Calculated properties

DFT-PBEsol predicts that CdTa₂O₆ (cadmium metatantalate) (C2/m, monoclinic) has a volume of 13.3 Å³ per atom.
DFT-PBEsol gives Fe2Au4Pd3 (C2/m) a volume of 15.1 Å³ per atom.
vdW-DF2 predicts that Cd3MgS2Se2 (C2/m) has a volume of 23.5 Å³ per atom.
rVV10 gives BSe (boron monoselenide) (Fmm2, orthorhombic) a volume of 16.8 Å³ per atom.
DFT-PBEsol predicts that Pd5Ni (C2/m) has a volume of 14.0 Å³ per atom.
DFT-HSE06 gives WInO₄ (P-3m1, trigonal) a volume of 19.0 Å³ per atom.
PET-MAD-S 1.6 (machine-learned potential) gives Ca₈Mg₂Rh (C2/m, monoclinic) a volume of 33.7 Å³ per atom.
DFT-HSE06 predicts that LaCo₂Pt₃ (Cmmm, orthorhombic) has a volume of 17.7 Å³ per atom.
rev-vdW-DF2 gives Ga₂BN₃ (Amm2, orthorhombic) a volume of 11.9 Å³ per atom.
vdW-DF2 gives Y₄SnSbSe₂ (P2/m, monoclinic) a volume of 29.3 Å³ per atom.
TM gives KNaTl₂Cl₈ (I-4, tetragonal) a volume of 27.5 Å³ per atom.
DFT-HSE06 predicts that CdHfO3 (R-3) has a volume of 13.1 Å³ per atom.